PBEsol ΔSCF on r²SCAN geometries run on monoclinic HfO2(010) between TiN(001) electrodes, O atom (bonded to 1 Si at 1.68 Å, 2 Hf at 2.18 to 2.26 Å and 1 Ti at 2.34 Å; bonded to the added Si; 2.3 Å into the monoclinic HfO2(010) from the electrode's outer plane) at Si on Hf's site (3.1 Å into the monoclinic HfO2(010) from the electrode's outer plane) in a stack (remark: atoms' shifts narrowly missed their lab check; one small model of the interface; the stack has a lower, rebuilt form; includes a wider rearrangement of the stack) finished: core-level O 1s binding-energy shift (relative to the same atom without the defect) = 1.15 eV, initial-state part of the O 1s shift (relative to the same atom without the defect) = 0.61 eV, final-state (screening) part of the O 1s shift (relative to the same atom without the defect) = 0.54 eV
r²SCAN+rVV10//rev-vdW-DF2 run on Al(N(CH3)2)F(ad) dissociation to AlF(ad) + N(CH3)2(ad) over NiAl(100) with Al termination (remark: the same calculation in rev-vdW-DF2 missed its lab check) finished: activation barrier from the adsorbed reactant = 1.03 eV
r²SCAN+rVV10 run on alpha-cristobalite SiO2 (101) surface, single silanol coverage 4.9 /nm², reaction O-Mo(NtBu)2(NMe2)* + H2O → O-Mo(NtBu)(NHtBu)(NMe2)(OH)* (addition across a double bond; following O-H* + Mo(NtBu)2(NMe2)2 → O-Mo(NtBu)2(NMe2)* + HNMe2; the grafted Mo is bonded to one O of the surface), 1.63 nm² cell (remark: not checked against measurements) finished: adsorption energy before reaction (negative if bound) = -0.76 eV, reaction energy (from the separated reactants to the product) = -0.61 eV, reaction energy (from the separated reactants to the product, at the best site found) = -0.78 eV
r²SCAN with HSE06 band edges + a polaron self-interaction correction run on orthorhombic Si2CN4 (Aea2, no. 41), Ag on the C site (AgC), with the pure elements as reservoirs (remark: not converged with the cell's size; not checked against measurements) finished: formation energy with Fermi level in mid gap = 6.25 eV, most stable charge with Fermi level in mid gap = -2 e
LDA run on wurtzite-structure Al0.75Sc0.25N containing 8.33 at.% magnesium and 8.33 at.% silicon relative to total cations, stress-free, one quasi-random Al28Sc12Si4Mg4N48 cell, uniform polarization reversal through the layered hexagonal structure (remark: the same calculation in r2SCAN+rVV10 missed its lab check; real films switch at far lower fields) finished: intrinsic coercive field from the path's steepest slope (forward) = 12.6 MV/cm, intrinsic coercive field from the path's steepest slope (backward) = 12.7 MV/cm
rev-vdW-DF2 run on AlCl3 on Al/Ru-terminated RuAl(110) finished: zero-point energy change on adsorption = 0.01 eV, net Bader charge on the adsorbate = -0.16 e, work function change on adsorption (one adsorbate per 1.01 nm²) = 0.35 eV, highest harmonic wavenumber of the adsorbate = 455 cm-1
rev-vdW-DF2 run on adsorbed atomic N on (111)-oriented rhodium precovered with 1.9 × 10¹⁴ EtCp ligands/cm², 1.57 nm² cell finished: net Bader charge on the adsorbate = -0.72 e, work function change on adsorption = 0.04 eV, highest harmonic wavenumber of the adsorbate = 522 cm-1
optB88-vdW on rev-vdW-DF2 geometries run on clean Au(111) single-crystal surface, ordered monolayer of the amine C12H27N (R-NH2 → RNH2*, R = dodecyl), 4.58 molecules per nm², 1 per cell (remark: not checked against measurements; noisy by about 0.05 eV; without the herringbone reconstruction) finished: work function of the uncoated surface = 5.46 eV
r2SCAN run on w-AlN, Fe on the Al site (FeAl), charge +2, 3 unpaired electrons (remark: rough, as its electronic state depends on the k-points) finished: displacement of Fe from the lattice site = 0.05 Å
HSE06 run on alpha-Al2O3, Zn–Si complex (ZnAl–SiAl), in its lowest form at each charge (remark: its two charges lie on unlike sites or axes; not checked against measurements) finished: transition level above valence band (+1/0) = 0.56 eV, pressure coefficient of the transition level's height above the valence band (+1/0) = 2 meV/GPa, pressure coefficient of the transition level's depth below the conduction band (+1/0) = 50 meV/GPa
HISS run on beta-Si3N4 (P63/m), interstitial Ta, net spin 2 μB at charge +3 and 3 μB at charge +2 (remark: such barriers missed their lab check, and real ones can be far lower) finished: classical capture barrier from the configuration-coordinate curves (hole capture at charge +2) = 0.21 eV, Marcus capture barrier (hole capture at charge +2) = 0.21 eV
ωB97M-V//PBE0-D3(BJ) run on the gas-phase reaction BCl3(py) → BCl3 + pyridine, py: pyridine (remark: this method missed its lab check) finished: Gibbs energy of reaction at 700 K and 1 bar = -11 kJ/mol
HSE06 run on near-interface Nb_Hf in an a-HfO2/a-SiO2 stack, 0.2 Å into the amorphous HfO2 from interface 2, at a site bonded to 7 O (remark: one site in one model; a metastable level; the glass itself may hold the carrier; not converged with the cell's size; this method missed its lab check; includes rebonding) finished: vertical level above valence band of amorphous HfO2 (charge -1 to -2) = 5.85 eV, relaxation energy after the vertical transition (charge -1 to -2) = 1.11 eV, vertical level above valence band of amorphous HfO2 (charge -2 to -1) = 3.65 eV, relaxation energy after the vertical transition (charge -2 to -1) = 1.09 eV, mass-weighted displacement ΔQ between the charge states (-1/-2) = 10.4 amu^½ Å
HSE06 on r²SCAN geometries run on amorphous In-Ga-Zn oxide (In:Ga:Zn = 1:3:6), Zn atom (bonded to 4 O; 3.52 Å from the defect) at an O vacancy holding one H (charge +1; as H on metal; the missing O was bonded to 1 Ga and 3 Zn; nearest metals Zn at 1.7 Å, Zn at 2.1 Å, Ga at 2.7 Å, Zn at 2.7 Å and Ga at 3.5 Å) (remark: such values missed their lab check; a learned potential made the glass) finished: quadrupole coupling C_Q of ⁶⁷Zn = 20.4 MHz
HSE06 run on a Ge vacancy near the interface of pseudomorphic Ge on Si(001), 3.6 Å into the Ge from interface 1, at a site bonded to 4 Ge (remark: one site in one model; shallow levels aren't counted) finished: stable charge with the Fermi level at the VBM of Ge = 0.00 e, stable charge with the Fermi level at the CBM of Ge = -2 e
r2SCAN run on cubic BeSe (F-43m, no. 216), in shear on (111) along [11-2], other stresses relaxed finished: volume change (at 21% shear strain) = -0.4 %, volume change (at 24.5% shear strain) = -0.7 %, volume change (at 28% shear strain) = -0.9 %, volume change (at 31.5% shear strain) = -1.2 %, volume change (at 35% shear strain) = -1.6 %, volume change (at 38.5% shear strain) = -1.9 %
HSE06 run on β-Ga2O3, Sb on the Ga site (SbGa), on the Ga site with 6 O neighbours at a mean 2.00 Å, net spin 1 μB at charge +1 and 0 μB at charge 0 (remark: one charge is never the lowest (negative U)) finished: transition level above valence band (+1/0) = 3.33 eV, transition level below conduction band (+1/0) = 0.88 eV
PBEsol on HSE06 geometries run on rutile TiO2, Ru on the Ti site (RuTi), charge +1, spin 3/2, about D2h symmetry, nucleus: O with 1 Ru at 1.96 Å and 2 Ti at 1.99 Å, 1.96 Å from the atom with the most spin, mean of 2 alike finished: isotropic ¹⁷O hyperfine coupling a = 0.41 MHz, axial ¹⁷O hyperfine coupling b (A∥ = a + 2b) = 2.42 MHz, quadrupole coupling eQVzz/h of ¹⁷O = -3.65 MHz, net spin on the atom (in its Voronoi cell) = 0.092 electrons
HSE06 on r²SCAN geometries run on heavily doped CdTe (F-43m) with 6.25% substitution of Te by Sb ([Sb] = 9.0×10²⁰ cm⁻³), periodic array of neutral dopants, at the undoped r2SCAN+rVV10 lattice, no spin-orbit coupling (remark: not checked against measurements) finished: shift on doping of the lowest level into which the valence band edge splits = -0.461 eV, spectral weight of the lowest level into which the valence band edge splits = 14 %, shift on doping of the second-lowest level into which the valence band edge splits = 0.237 eV, spectral weight of the second-lowest level into which the valence band edge splits = 84 %
r²SCAN with a full core hole run on In-Ga-Zn oxide (amorphous, 2:3:1 metal atomic ratio), O atom (neighbours Ga at 1.82 Å (which has 4 O), Zn at 1.94 Å (4 O), In at 2.08 Å (5 O)), defect-free, quenched sample 8, 1 eV broadening, energy scale calibrated to ZnO's measured peak (remark: such values missed their lab check; a learned potential made the glass) finished: onset of the O K-edge absorption (where the cross-section reaches 0.25 Mb) = 531.83 eV, centroid of the O K-edge absorption (over 528 to 548 eV) = 538.81 eV, peak energy of the O K-edge absorption (1st of 5 peaks) = 533.7 eV, peak energy of the O K-edge absorption (2nd of 5 peaks) = 535.6 eV, peak energy of the O K-edge absorption (3rd of 5 peaks) = 538.6 eV, peak energy of the O K-edge absorption (4th of 5 peaks) = 543.0 eV
HSE06-D3(BJ)//r²SCAN+rVV10 run on hydroxylated monoclinic ZrO2(001), with 7.5 bridging OH per nm², reaction O-H* + TaCl5 → O-TaCl4* + HCl (first ligand exchange), 1.07 nm² cell (remark: r2SCAN+rVV10 missed its lab check on barriers; a higher saddle may lie on the way; a lower path may exist; the saddle may be that of another motion) finished: activation barrier (from an intermediate) = 1.55 eV, transition-state energy (relative to the separated reactants) = -1.34 eV, reverse barrier (from an intermediate) = 1.35 eV
HSE06-D3(BJ)//r²SCAN+rVV10 run on 5-fold site of α-AlF3(01-12), reaction Al(OiPr)* + F* + iPrOH(g) → Al(OiPr)2* + HF(g) at a top Al atom (originally bonded to 5 F), 1.92 nm² cell (remark: not checked against measurements; a state may be metastable) finished: reaction energy of the ligand's uptake = 1.00 eV
transition-state theory with Eckart tunneling on ωB97M-V//ωB97X-D3(BJ) run on RuHCl3 + SiH4 → RuH2Cl2 + SiH3Cl (gas-phase ligand exchange) (remark: not checked against measurements; a ground state's spin is unsure; spin-contaminated; needs a change of spin, so may be far slower; a path in another spin may be far faster) finished: log10 of the reaction probability per collision (100 °C, singlet path, high-pressure limit) = -6.4, log10 of the reaction probability per collision (200 °C, singlet path, high-pressure limit) = -5.9, log10 of the reaction probability per collision (300 °C, singlet path, high-pressure limit) = -5.6, log10 of the reaction probability per collision (400 °C, singlet path, high-pressure limit) = -5.3
RPBE run on grain boundary diffusion of Ni along the Σ3(112)[1-10] symmetric tilt boundary of fcc Al (remark: the same calculation in r2SCAN missed its lab check; may depend on the cell's width) finished: migration barrier of the Ni interstitial or interstitialcy (along [11-1]) = 1.29 eV